DFT results

r2SCAN+rVV10 predicts that wurtzite GaN with La on 33.3% of the cation sites ((0001) film at -3% biaxial strain, one quasi-random Ga32La16N48 cell, single domain) has a clamped-ion C33 of 316 GPa. r2SCAN+rVV10 gives wurtzite Al0.75Sc0.25N with Si on 6.25% of the cation sites and compensating vacancies on 2.08% of the cation sites ((0001) film at +3% biaxial strain, one quasi-random Al32Sc12Si3N48 cell, single domain) a clamped-ion C33 of 358 GPa.